Simulation summary

r2SCAN run on OsAl (Pm-3m), He trapped at a vacancy of Al, He next to 7 Al and 7 Os, one Os atom moved from its own site to a site of Al finished: q_Bader(He) = -0.12 e, volume of the He atom's Bader basin = 5.3 Å^3
r2SCAN run on an extra He atom in amorphous Ti35Si22N43, in one cell, at the most stable site, with nearby atoms N 2.35, Ti 2.42, N 2.45, N 2.46, Si 2.57, N 2.61, Ti 3.02, Ti 3.07 Å away (remark: a most stable site has a host atom moved to another place, and a lower one may have been missed; a learned potential made the glass) finished: partial charge on helium from Bader analysis = -0.05 e, estimated helium partial volume v_He = 1.8 Å^3, maximum host-atom displacement (N atom) = 1.54 Å
r2SCAN+rVV10 run on In2O3 (amorphous), one He atom, at one cell's lowest site, centred 2.28 Å from the nearest atom of the undisturbed glass, closest contact He to In 2.36 Å, at rest (remark: a learned potential made the glass) finished: Bader effective charge of helium = -0.04 e, Δr_max of the host atoms = 0.11 Å, energy cost of deforming the glass = 0.05 eV
r2SCAN+rVV10 run on amorphous As2Se3, one He atom, at one cell's lowest site, centred 3.27 Å from the nearest atom of the undisturbed glass, closest contact He to Se 3.38 Å, at rest (remark: a learned potential made the glass) finished: Bader effective charge of helium = -0.02 e, Δr_max of the host atoms = 0.13 Å, energy cost of deforming the glass = 0.00 eV